Q: What does GGA-PBEsol give for the rubidium silver thallium selenide RbAg2TlSe2 (space group No. 51)?
A: The relative energy vs. the P-3m1 ordering with 25% heteroatomic pairs is 19.08 meV atom⁻¹.

Q: What does PET-OMAD-S (machine-learned potential) give for the rubidium thallium silver telluride RbTlAg2Te2 (space group No. 164) (P-3m1 atomic arrangement with 62% mixed pairs)?
A: The relative energy vs. the P-3m1 ordering with 25% heteroatomic pairs is 11.67 meV atom⁻¹.

Q: What does MACE-MPA-0 (machine-learned potential) give for ordered Sr0.5Ca0.5O (space group No. 164)?
A: The relative energy vs. the P-3m1 ordering with 25% heteroatomic pairs is -0.497 meV atom⁻¹.